| Formula | Symmetry | Functional | Intrinsic resistivity at 300 K [micro-ohm cm] |
|---|---|---|---|
| Pd$_5$PbSi | P4/mmm | PBEsol | 13.4 |
| Cu$_2$Sb | P4/nmm | PBEsol | 9.1 |
| YbRh2Si2 | I4/mmm | PBEsol | 8.8 |
| LiBaAuBiP | P4/nmm | r2SCAN | 40.0 |
| Li4RhGe | Immm | r2SCAN | 16.2 |
| YNi$_2$Al$_3$ | P6/mmm | PBEsol | 19.2 |
| LuPaPt$_4$ | I4mm | r2SCAN | 12.0 |
| δ′-Ti2N | I41/amd | r2SCAN | 38.1 |
| CaZnSn | P63mc | r2SCAN | 38.1 |
| MgHfH4 | P4/mmm | PBEsol | 17.6 |
| Th3IrGa2Al3 | P-62m | r2SCAN | 46.0 |
| La2PBr2 | P-3m1 | r2SCAN | 50.3 |